{"compound": "(10-10) intermetallic ScRuIn surface", "space_group": "P-62m", "system": "17.5 Å slab", "method": "DFT (LDA)", "N(E) within ~0.2 eV of E_F [states/eV per atom]": 0.687}
{"compound": "TiPt2Se3Te3", "space_group": "P3m1", "system": "Br substituting for Te (site 3 of 3), 1 in 12", "method": "r²SCAN+D3(BJ)", "remark": "doubtful: the cells may be in different spin or electronic states, so their differences needn't come from the stated change", "N(E) within ~0.4 eV of E_F [states/eV per atom]": 0.367, "electron spin polarization in an energy window around E_F [%]": 32.01, "net spin magnetization integrated over the cell [μ_B]": 1.516, "maximum site-projected spin moment [μ_B]": 0.594}
{"compound": "intermetallic Y3PtIn3Sn2", "system": "(10-10) surface slab, approximately 13 Å thick, indexed in the unit cell of the ordered structure", "method": "HSE12s+SOC", "calculated electronic band gap [eV]": 0.00}
{"compound": "intermetallic Ru3CuAl4", "space_group": "P4/mmm", "method": "r²SCAN+rVV10", "N(E) within ~0.4 eV of E_F [states/eV per atom]": 0.386}
{"compound": "NbW6Mo", "space_group": "P4/mmm", "system": "neutral W vacancy (site 2 of 3), 32-atom cell", "method": "N12", "N(E) within ~0.4 eV of E_F [states/eV per atom]": 0.536}
{"compound": "(311) intermetallic CuSn2 surface", "space_group": "Fm-3m", "system": "9.6 Å slab", "method": "r²SCAN+SOC", "remark": "doubtful: it includes the strain energy of another functional's geometry", "surface energy per unit area [J/m2]": 0.56}
{"compound": "K4SnPbSe2Te2", "space_group": "Pm", "method": "DFT-HSE06", "calculated electronic band gap [eV]": 1.40}
{"compound": "HfTi3Ga2", "space_group": "Pmc21", "system": "neutral Ti interstitial, 24-atom cell", "method": "LAK", "N(E) within ~0.4 eV of E_F [states/eV per atom]": 0.910}
{"compound": "Sr2Mn2OSe2F2", "space_group": "I4/mmm", "system": "Cl_Se, site fraction 1/8", "method": "DFT-r2SCAN", "remark": "doubtful", "net spin magnetization integrated over the cell [μ_B]": 0.000, "maximum site-projected spin moment [μ_B]": 4.098}
{"compound": "intermetallic Ta5Rh4Pd", "space_group": "P4/mmm", "method": "PET-OMat-S (machine-learned potential)", "lowest optical-branch frequency at the BZ center (negative for an imaginary mode) [cm-1]": 42.98}
{"compound": "Ca3CuN2S", "space_group": "P4/mmm", "method": "DFT-PBEsol", "net magnetization [μB per atom]": 0.04}
{"compound": "(100) intermetallic Hf4Ru3Ir surface", "space_group": "I4/mmm", "system": "11.4 Å slab", "method": "HISS", "remark": "doubtful: it includes the strain energy of another functional's geometry", "surface energy per unit area [J/m2]": 2.32}
{"compound": "(100) intermetallic Y2RhSn surface", "space_group": "P21/m", "system": "17.4 Å slab", "method": "HISS", "workfunction [eV]": 3.89}
{"compound": "Cd8S4SeTe3", "space_group": "Pm", "system": "As_S (site 2 of 4), site fraction 1/8", "method": "DFT-HSE06", "calculated widest gap in the density of states around E_F [eV]": 0.947, "calculated E_LUMO − E_HOMO [eV]": 0.000}
{"compound": "(001) Ti4CSb2 surface", "space_group": "I4/mmm", "system": "7.0 Å slab", "method": "DFT-HSE06", "workfunction [eV]": 3.62}
{"compound": "Co2Pt2Cu", "space_group": "Imm2", "system": "(110) surface, 6.4 Å film", "method": "SOGGA", "remark": "doubtful: it includes the strain energy of another functional's geometry", "surface energy per unit area [J/m2]": 2.07}
{"compound": "intermetallic ScPt5", "space_group": "P6/mmm", "method": "MACE-MPA-0 (machine-learned potential)", "bulk elastic modulus [GPa]": 190}
{"compound": "intermetallic Pt2Au3Ag2", "space_group": "C2/m", "method": "MACE-MPA-0 (machine-learned potential)", "G_H [GPa]": 35.96, "E_Hill [GPa]": 99.32, "Voigt-Reuss-Hill Poisson ratio ν_VRH": 0.381, "polycrystalline P-wave velocity [km s⁻¹]": 3.365, "aggregate shear-wave velocity V_S [km s⁻¹]": 1.476, "elastic-constant Debye temperature T_D [K]": 192.2}
{"compound": "Sn3Ge8Si", "space_group": "Pmm2", "system": "neutral Vac_Sn (next to 4 Ge), calculated in a cell of 24 atoms", "method": "DFT-HSE06", "calculated E_LUMO − E_HOMO [eV]": 0.000}
{"compound": "Cd4FeOTe3Se", "space_group": "P1", "method": "DFT-r2SCAN", "heat of formation [eV/atom]": -0.55}
{"compound": "Hf5TiC3N3", "space_group": "P3m1", "system": "neutral Vac_N (site 3 of 3), 36-atom host supercell, chemical potentials taken from the elemental phases", "method": "SevenNet-0 (machine-learned potential)", "E_f [eV]": 3.58}
{"compound": "magnesium ruthenium cobalt germanide (MgRuCoGe)", "space_group": "F-43m", "system": "(110)-oriented surface, 6.3 Å slab", "method": "DFT-r2SCAN", "remark": "doubtful: the cells may be in different spin or electronic states, so their differences needn't come from the stated change", "net magnetization [μB per atom]": 0.32}
{"compound": "AlB5P5As", "space_group": "Pm", "system": "neutral Vac_P (site 3 of 5), 24-atom host supercell, chemical potentials taken from the elemental phases", "method": "DFT-r2SCAN", "remark": "doubtful: the cell, or its vacuum, may be too small for this result", "E_f [eV]": 4.32}
{"compound": "LaFe4Cu3O12", "space_group": "Im-3", "system": "neutral Cu vacancy, 40-atom cell", "method": "DFT-r2SCAN", "remark": "doubtful", "mean radial displacement of the defect's first coordination shell (positive outward) [Å]": 0.181, "maximum displacement of a host atom from its unrelaxed position [Å]": 0.181}
{"compound": "VCrIrSi", "space_group": "F-43m", "system": "(110) surface, 4.1 Å film", "method": "v2-sregTM", "remark": "doubtful", "N(E) within ~0.2 eV of E_F [states/eV per atom]": 0.671, "electron spin polarization in an energy window around E_F [%]": -22.28, "maximum site-projected spin moment [μ_B]": 2.540}
{"compound": "intermetallic Cu2Al3", "space_group": "P-3m1", "system": "Ge_Cu, site fraction 1/12", "method": "DFT-PBEsol", "remark": "doubtful", "energy of substitution [eV]": 1.68}
{"compound": "K3MnH5", "space_group": "I4/mcm", "system": "neutral K vacancy (10-fold site), 36-atom cell", "method": "PBEsol+DMFT", "remark": "not the ground state", "maximum PM-phase persistent d-shell moment [μ_B]": 4.688, "max. d-shell μ_inst [μ_B]": 4.723}
{"compound": "zirconium titanium vanadium carbide (ZrTi3V2C6)", "space_group": "C2/m", "system": "Fe_V, site fraction 1/6", "method": "HISS", "remark": "doubtful: the cell isn't fully relaxed", "N(E) within ~0.4 eV of E_F [states/eV per atom]": 0.140, "electron spin polarization in an energy window around E_F [%]": 16.60, "net spin magnetization integrated over the cell [μ_B]": 4.747, "maximum site-projected spin moment [μ_B]": 2.662}
{"compound": "TaMo3CN3", "space_group": "P3m1", "system": "neutral Vac_N (site 1 of 3), calculated in a cell of 32 atoms", "method": "DFT-r2SCAN", "N(E) within ~0.4 eV of E_F [states/eV per atom]": 0.325}
{"compound": "intermetallic Mg3Au2Zn2", "space_group": "Cmmm", "system": "neutral Vac_Au, 28-atom host supercell, chemical potentials taken from the elemental phases", "method": "AM05", "remark": "doubtful: it includes the strain energy of another functional's geometry", "E_f [eV]": 1.65}
{"compound": "Ti2NbCN2", "space_group": "I4/mmm", "system": "neutral Vac_Ti, calculated in a cell of 30 atoms", "method": "DFT-HSE06", "N(E) within ~0.4 eV of E_F [states/eV per atom]": 0.222}
{"compound": "(110) Ti2GeO6 surface", "space_group": "C2/c", "system": "7.7 Å slab", "method": "DFT-HSE06", "remark": "doubtful: it includes the strain energy of another functional's geometry", "surface energy per unit area [J/m2]": 0.29}